DFT (PBE) run on rutile stannic oxide (1 0 0) surface (space group #136), 7.2 Å film finished: surface energy = 1.06 J/m^2
DFT (PBE) run on MoSTe, Te-site Sb in a sheet, 14.3% Sb finished: geometric thickness (center to center of the outermost atoms) = 3.419 Å, average distance from the impurity site to the 3 nearest atoms = 2.792 Å, relative change in area per atom = 0.947 %
rev-vdW-DF2 run on indium(II) sulfide (space group #194) finished: hole effective mass m_h* harmonically averaged over directions = 0.231 m_e
DFT (PBEsol) run on ScCuSi, (10-10)-oriented film, about 11 Å thick (on the ordered crystal's own axes), with Cd for the outermost Sc finished: computed band gap E_g = 0.00 eV
PBE+D3(BJ) run on zirconium(IV) molybdate (space group #164), 2D slab, 1 layer finished: average nearest-neighbor distance ⟨d_NN⟩ = 1.782 Å, geometric thickness (center to center of the outermost atoms) = 6.945 Å, cell length a = 5.891 Å
PBE+D3(BJ) run on cupric bromide (space group #12), 2D slab, 1 layer finished: average DOS within approximately ±0.2 eV of the Fermi level = 0.889 states/eV per atom
DFT (PBEsol) run on CoNiGeSi (space group P21/m), (001) surface, 5.9 Å film finished: average DOS within approximately ±0.2 eV of the Fermi level = 0.673 states/eV per atom
DFT (PBEsol) run on TiZrO4 (space group #14) finished: electron band mass = 0.93 m_e
r2SCAN meta-GGA run on Sb4Se3Te3 (space group #8), 2D slab, 2 layers (remark: doubtful) finished: ionization energy = 5.15 eV
DFT (PBE) run on LiTi2O4 (space group Imm2), Bi substituting for Ti (site 2 of 2), 1 in 10 finished: average DOS within approximately ±0.4 eV of the Fermi level = 0.209 states/eV per atom
PBE+D3(BJ) run on WMoSSe3 (space group #31) (remark: doubtful) finished: electron band mass = 0.51 m_e
DFT (PBE) run on Na4AgCl5 (space group Immm), S substituting for Cl (site 2 of 3), 1 in 15 finished: net magnetic moment of the simulation cell (spin only) = 1 μ_B, max. atomic spin moment m_s = 0.208 μ_B
DFT (PBE) run on chromium(III) oxide chloride (space group #59), 2D slab, 1 layer finished: ionization energy = 5.74 eV
HSE06@PBE run on AlBN2 (space group P3m1), (11-20) surface, 12.8 Å film finished: ionization energy = 5.32 eV
r2SCAN meta-GGA run on Sc2GaAlN4 (space group #8) finished: ΔH_f = -1.41 eV per atom
DFT (PBE) run on Zr3NbC4 (11-20) surface (space group #166), 6.6 Å film finished: average DOS within approximately ±0.2 eV of the Fermi level = 0.389 states/eV per atom
DFT (PBEsol) run on AgAl (space group #156), neutral vacancy on the Ag sublattice (site 3 of 4), 32-atom cell finished: average DOS within approximately ±0.4 eV of the Fermi level = 0.339 states/eV per atom
PBE+D3(BJ) run on TiMoS4 (space group #187), neutral Mo-on-Ti antisite, 24-atom cell finished: average DOS within approximately ±0.4 eV of the Fermi level = 0.342 states/eV per atom
DFT (PBEsol) run on HfMoN2 (space group P3m1), W substituting for Hf, 1 in 9 finished: average DOS within approximately ±0.4 eV of the Fermi level = 0.510 states/eV per atom
SevenNet-0 (machine-learned potential) run on Ca2Sn2SiGeO10 (space group C2) finished: volume = 13.0 Å3/atom
DFT (PBE) run on NbWO4 (space group #22) finished: average DOS within approximately ±0.4 eV of the Fermi level = 0.239 states/eV per atom
DFT-LDA run on tetragonal LaC2 (space group I4/mmm), (110) surface, 16.8 Å film finished: surface energy = 0.78 J/m^2
DFT (PBE) run on magnesium telluride (space group #36), under +1.5% of biaxial strain in the (10-10) plane finished: cell length a = 4.676 Å, b = 7.864 Å, lattice constant c = 7.611 Å
DFT (PBE) run on Ti12AlIn3N4 (space group #229) finished: average DOS within approximately ±0.4 eV of the Fermi level = 1.025 states/eV per atom
DFT (PBEsol) run on perovskite KMgF3 (space group Pm-3m), Sb substituting for Mg, 1 in 7 finished: computed width of the largest electronic gap close to E_F = 3.155 eV, computed energy gap between occupied and unoccupied states = 0.507 eV
PET-OMat-S (machine-learned potential) run on CoNi2Cu (space group P4mm) finished: lowest zone-center optical phonon frequency (negative if imaginary) = 138.3 cm⁻¹
r2SCAN meta-GGA run on Hf3Zr2N5 (space group C2/m), Sn substituting for Zr, 1 in 6 finished: cell length a = 5.581 Å, b = 3.224 Å, lattice constant c = 13.44 Å, average distance from the impurity site to the 6 nearest atoms = 2.377 Å, change in average atomic volume = 1.732 %
DFT (PBE) run on HfZr (space group #187) finished: cell length a = 3.216 Å, lattice constant c = 5.124 Å, volumetric mass density = 9.755 g/cm³, average nearest-neighbor distance ⟨d_NN⟩ = 3.164 Å, shortest interatomic distance = 3.164 Å
DFT (PBEsol) run on CuAl2-type Zr2Rh (1 0 1) surface, 4.2 Å film finished: workfunction = 3.72 eV
DFT (PBEsol) run on chalcopyrite copper gallium ditelluride (1 1 0) surface, 6.4 Å film finished: electron affinity (EA) = 4.72 eV
WC run on Ga3PAsSb (0 1 0) surface (space group #44), 6.1 Å film finished: workfunction = 4.73 eV
DFT (PBEsol) run on SrSbBr (1 0 0) surface (space group #43), 3.7 Å film (remark: doubtful: the cells may differ in a second way, such as a distortion that only some of them made, so their differences needn't come from the stated change) finished: average nearest-neighbor distance ⟨d_NN⟩ = 2.926 Å, extent of the slab's atomic coordinates along the surface normal = 3.590 Å, shortest interatomic distance = 2.828 Å